First-principles data

Calculations on a (110)-oriented BaYNO surface (No. 29) (10.9 Å thick film) with HSE06 yield an ionization potential of 2.62 eV.
With r2SCAN, we obtain for a neutral Cu vacancy in Cu2Cr3SbSe8 (R-3m) (28-atom cell) an electronic DOS in a window of about ±0.4 eV centered on the Fermi energy of 0.354 states/eV per atom, a spin polarisation near the Fermi level of 25.71 %, a total spin magnetic moment of the cell of 16.68 μ_B and a maximum local spin moment of 3.002 μ_B.
With PBEsol, we obtain for Sr₄RhAg₂ (No. 12) an average volume per atom of 32.1 Å³/atom.
Calculations on a neutral P vacancy in Zr5Sb3P (P63/mcm) (36-atom cell) with r2SCAN yield an electronic DOS in a window of about ±0.4 eV centered on the Fermi energy of 0.530 states/eV per atom.